DFT results

At the TASK level, rhombohedral KZn2(BO3)Br2 (R32, #155) shows a theoretical min. direct gap minus Eg (TASK mGGA) of 0.32 eV.
According to TASK, double perovskite Ca2InTaO6 has a theoretical min. direct gap minus Eg (TASK mGGA) of 0.19 eV.